First-principles data

Formula, Symmetry, Case, Functional, Density of states within about 0.4 eV of the Fermi level [states/eV per atom]
Sc3RuPt2, P4/mmm, "neutral Ru-on-Pt antisite, 24-atom cell", MS-B86bl, 0.377
monoclinic Ba4Se2IBr, "P2/m, no. 10", "neutral I vacancy, calculated in a cell of 32 atoms", rMS-RPBEl, 0.471